Computed values

r2SCAN on r2SCAN+rVV10 geometries predicts that a surface Hf atom (bonded to 5 O, and to 2 Cl of the adsorbate; 0.8 Å below the adsorbate-free surface's top heavy atom) beside intact adsorbed TaCl5 on bare monoclinic HfO2(001) (coverage 0.95 per nm²) (remark: the surface is metastable, as it has a lower form; at best metastable, as a reacted form is lower) has a Bader charge of Hf (ground state) of 2.56 e and a Bader charge of Hf (with the core hole, counting its charge) of 2.68 e.